Simulation summary

According to DFT (r2SCAN), a Zn atom (bonded to 4 O; 2.63 Å from the defect) at interstitial H (charge -1; as H on metal; nearest metals In at 1.9 Å, Ga at 2.0 Å, Zn at 2.6 Å, Ga at 3.1 Å and Zn at 3.4 Å) in non-crystalline InGaZnO4 (remark: not checked against measurements; a learned potential made the glass; usually not the lowest form at this charge; without the cell's charged background, about 0.2 eV higher per unit of positive charge; with the core hole its sign may differ) has a Zn 1s BE shift (initial state only) vs. mean Zn BE of the defect-free film of -0.26 eV and an initial-state contribution to the Zn 1s binding energy shift, referenced to the same atom with no defect present of 0.06 eV.